Calculated properties

reaction Ru(acac)3* + H* → Ru(acac)2* + Hacac* on Ru(0001) precovered with 7.5 H per nm², 1.59 nm² cell, Hacac: acetylacetone (enol), acac: acetylacetonate
functional: rev-vdW-DF2
remark: this method missed its lab check on clean surfaces' barriers; the barrier may be too low, as DFT didn't follow the whole path; DFT didn't follow the whole path
energy barrier measured from the isolated adsorbed reactants: 1.23 eV